Simulation summary

We ran r2SCAN+rVV10 on P63/mmc Ti2AlC(0001) on P4/nmm SrHBr(001) (remark: this method failed a lab check: work of separation) and found that its work of separation is 0.980 J/m².
When cubic TiC (100) covered by monoclinic CuAl (001) is calculated with r2SCAN+rVV10, the work of separation is 2.41 J/m², the shortest distance across is 1.91 Å and the contact potential is -0.129 eV.
We ran r2SCAN meta-GGA on tetragonal CuGeAs₂ (001) (space group I4̄2d, #122) and found that its surface energy is 0.73 J/m2.
When monoclinic intermetallic Hf₂NiGa₃ (space group Cm, #8) is calculated with r2SCAN meta-GGA, the bulk modulus is 141 GPa.
When two-layer ZrSe₃ is calculated with r2SCAN+rVV10 (remark: this method failed a lab check: work of separation), the work of separation is 0.325 J/m².
We ran r2SCAN+rVV10 on tetragonal aluminum bismuth antimonide (Al₂BiSb) (space group I4̄2d, #122) and found that its work of adhesion to MgO(001) by r2SCAN+rVV10 is 0.26 J/m², its energy of the interface with MgO(001) by r2SCAN+rVV10 is 1.67 J/m² and its wetting ratio with MgO(001) by r2SCAN+rVV10 is 0.20.
When the Ge–Al₀.₂₅Ga₀.₇₅As₀.₇₅P₀.₂₅ heterointerface on a (110) Ge substrate is calculated with HSE06 with spin–orbit coupling (remark: this method failed a lab check: barrier for electrons), the electron barrier from the first layer into the second is 0.234 eV.
When the cubic La₂Hf₂O₇ (110)/rhombohedral RbLaSe₂ (0001) heterointerface is calculated with r2SCAN+rVV10 with HSE06 band edges, the valence offset (film less substrate) is -2.66 eV and the conduction offset (film less substrate) is 0.370 eV.
We ran r2SCAN with hybrid band edges on amorphous Y0.8Al0.2O1.5 on GaN (remark: a learned potential made the glass; this method failed a lab check: barrier for electrons) and found that its electron barrier is 1.85 eV.
When Pb(111) on In2O3(110) (bixbyite structure) is calculated with r2SCAN+rVV10, the spacing is 2.38 Å.
When a cubic V (110)/trigonal La₂O₃ (0001) Schottky contact is calculated with r2SCAN+rVV10 with HSE06 band edges (remark: this method failed a lab check: a barrier's change between two metals on one substrate), the electron barrier is 1.04 eV and the hole barrier is 4.23 eV.
When Al0.1875Ga0.8125N/In0.25Al0.75N on Al0.1875Ga0.8125N(0001) is calculated with HSE06 with spin–orbit coupling (remark: this method failed a lab check: barrier for holes), the hole barrier from the first layer into the second is 0.0969 eV.
We ran a dielectric-dependent hybrid with spin–orbit coupling on β-Al0.5In0.5GaO3/β-AlIn0.5Ga0.5O3 on β-AlIn0.5Ga0.5O3(010) and found that its electron barrier from the first layer into the second is 0.164 eV, its calculated first layer's gap is 4.69 eV and its calculated second layer's gap is 5.14 eV.
When a cubic Au (111)/tetragonal Ba₃SiO₅ (112) Schottky contact is calculated with r2SCAN+rVV10 with HSE06 band edges (remark: this method failed a lab check: a barrier's change between two metals on one substrate), the electron barrier is 4.44 eV and the hole barrier is 0.495 eV.
We ran r2SCAN+rVV10 with HSE06 band edges on 1L-SnS₂/1L-MgPSe₃ (remark: this method failed a lab check: barrier for holes) and found that its hole barrier from the lower sheet into the upper is 0.775 eV.
When rhombohedral BiAlO₃ (112̄0) covered by cubic ZnS (110) is calculated with r2SCAN+rVV10, the shortest distance across is 1.95 Å.
We ran r2SCAN+rVV10 on Os(0001) on ZnWO4(010) (wolframite structure) (remark: this method failed a lab check: a work of adhesion's change between two substrates) and found that its work of separation is 1.26 J/m², its work of adhesion (at most twice the metal's surface energy) is 1.26 J/m² and its contact angle is 131 degrees.
When orthorhombic SrN₆ (011) covered by cubic ZnGa₂O₄ (110) is calculated with r2SCAN+rVV10, the work of separation is 1.09 J/m², the shortest distance across is 2.06 Å and the interface dipole is 1.07 eV.
We ran r2SCAN+rVV10 with HSE06 band edges on the orthorhombic PtGeSe (010)/tetragonal ZnGa₂Te₄ (001) heterointerface, lattice match 3 and found that its valence offset (film less substrate) is 0.0189 eV and its conduction offset (film less substrate) is -0.623 eV.
We ran r2SCAN+rVV10 with HSE06 band edges on the tetragonal HgCdTe₂ (100) [zincblende (110)]/cubic CeO₂ (110) heterointerface and found that its valence offset (film less substrate) is 2.70 eV and its conduction offset (film less substrate) is -0.348 eV.
When tetragonal Si₃Ge (112) [diamond structure (110)] covered by orthorhombic Sr₂PdO₃ (001) is calculated with r2SCAN+rVV10, the work of separation is 1.03 J/m², the shortest distance across is 1.62 Å and the interface dipole is -2.44 eV.
When orthorhombic RuAl₂ (111) covered by rhombohedral BaTiF₆ (112̄0) is calculated with r2SCAN+rVV10, the work of separation is 0.664 J/m², the shortest distance across is 1.80 Å and the interface dipole is 0.0604 eV.
We ran r2SCAN+rVV10 on orthorhombic Cs₂S₃ (110) covered by cubic Nb (110) and found that its shortest distance across is 2.44 Å and its interface dipole is 1.45 eV.
When Ccce AuSn4(110) on R-3m NaN3(01-12) is calculated with r2SCAN+rVV10 with HSE06 band edges (remark: this method failed a lab check: a barrier's change between two metals on one substrate), the electron barrier is 3.21 eV and the hole barrier is 2.03 eV.
We ran r2SCAN+rVV10 on Fm-3m Th(111) on Cc Ga2S3(010) and found that its shortest distance across is 2.71 Å.
We ran r2SCAN+rVV10 on 1L-SnSb₂Te₄/1L-MoSi₂N₄ and found that its binding energy is 16.3 meV/Å², its spacing is 3.54 Å and its interface dipole is 0.152 eV.
When cubic PdSb₂ (100) covered by monoclinic TaS₃ (102̄) is calculated with r2SCAN+rVV10, the work of separation is 0.355 J/m², the shortest distance across is 2.50 Å and the contact potential is 0.102 eV.
We ran r2SCAN+rVV10 on Pmmn CuTe(001) on C2/c Nb2O5(001) (remark: this method failed a lab check: work of separation) and found that its work of separation is 0.252 J/m².
When tetragonal Sr₃Ti₂O₇ (001) covered by cubic Pt (100) is calculated with r2SCAN+rVV10, the shortest distance across is 2.15 Å and the interface dipole is 3.92 eV.
When 6R-calcium disilicide (space group R3̄m, #166) is calculated with r2SCAN meta-GGA, the net moment is 0.00 μB/atom.
When NaCl-type magnesium selenide is calculated with r2SCAN meta-GGA, the net moment is 0.00 μB/atom.
We ran r2SCAN+rVV10 on cubic SrZrO₃ (100) covered by cubic Al (100) (remark: this method failed a lab check: work of separation) and found that its work of separation is 1.34 J/m².